First-principles data

formula; space group; case; functional; remark; result
NaBa3TaO6; R-3c; W on Ta's site; r2SCAN with HSE06 band edges; -; "charge-state transition level (+1/0) referenced to the VBM 3.96 eV; charge-state transition level (+1/0) under the CBM 0.96 eV; charge-state transition level (0/-1) referenced to the VBM 4.38 eV; charge-state transition level (0/-1) under the CBM 0.55 eV; charge-state transition level (-1/-2) referenced to the VBM 4.79 eV; charge-state transition level (-1/-2) under the CBM 0.13 eV"
triboron silicide (SiB3); Imma; In-for-Si substitution (In_Si), 8h position, fractional coordinates 0, 0.15, 0.0; DD-RSH-CAM; -; "charge-state transition level (+1/0) referenced to the VBM 0.62 eV; charge-state transition level (+1/0) under the CBM 1.52 eV; charge-state transition level (0/-1) referenced to the VBM 1.34 eV; charge-state transition level (0/-1) under the CBM 0.80 eV"
Ba2Si3O8; P21/c; O vacancy, site 4e at 0.23 0.23 0.48; HSE06 hybrid DFT; further charges may be stable; "charge-state transition level (+2/0) referenced to the VBM 3.16 eV; charge-state transition level (+2/0) under the CBM 3.14 eV"
Cu6Zn3Sn3Se4S8; Cm; N-for-Se substitution (N_Se), 2a site at (0.22, 0, 0.42); DD-RSH-CAM; -; "charge-state transition level (0/-1) referenced to the VBM 0.89 eV; charge-state transition level (0/-1) under the CBM 0.33 eV"
RbBiCr4O14; P21/c; O vacancy (V_O), reduced coordinates (0.13, 0.22, 0.87), position 4e; HSE06 hybrid DFT; further charges may be stable; "charge-state transition level (+2/+1) referenced to the VBM 1.54 eV; charge-state transition level (+2/+1) under the CBM 1.88 eV; charge-state transition level (+1/0) referenced to the VBM 2.07 eV; charge-state transition level (+1/0) under the CBM 1.35 eV"
Zn3In2Se6; R3; In self-interstitial (In_i); HSE06 hybrid DFT; -; "charge-state transition level (+3/+1) referenced to the VBM 1.54 eV; charge-state transition level (+3/+1) under the CBM 0.34 eV"
K2Zn(H2P2O7)2·2H2O; P-1; H vacancy, site 2i at 0.45 0.23 0.43; HSE06 hybrid DFT; -; "charge-state transition level (+1/0) referenced to the VBM 1.44 eV; charge-state transition level (+1/0) under the CBM 5.70 eV; charge-state transition level (0/-1) referenced to the VBM 1.72 eV; charge-state transition level (0/-1) under the CBM 5.42 eV"
KCuZrSe3; Cmcm; H interstitial (H_i); HSE06 hybrid DFT; -; "charge-state transition level (+1/-1) referenced to the VBM 0.63 eV; charge-state transition level (+1/-1) under the CBM 0.39 eV"